Computed values

crystal, symmetry, system, functional, remark, formation energy [eV]
AgPtZr₄, "P4/mmm, No. 123", "neutral Ag_{Zr} (14-fold site), supercell size: 24 atoms, reference: pure elements", r2SCAN+SOC, -, 1.03
Ti2Co, I4/mcm, "neutral Ti vacancy, 24-atom cell, Co-rich", r²SCAN, -, 2.12
MgPbSSe, P2/m, "neutral Mg-on-Pb antisite (next to 2 S and 4 Se), 32-atom cell, from the pure elements", vdW-DF-C09, doubtful: it includes the strain energy of another functional's geometry, -1.43
Mo₂N₃, "Cm, No. 8", "neutral Nᵢ, 30-atom host supercell, N-rich regime", HSE06, doubtful: it includes the strain energy of another functional's geometry, 3.68